First-principles data

When ordered Nb0.5Ta2.5ZrSi2 in Cmm2 is calculated with DFT (LDA) (remark: doubtful: it includes the strain energy of another functional's geometry), the formation energy per atom is -0.62 eV atom⁻¹.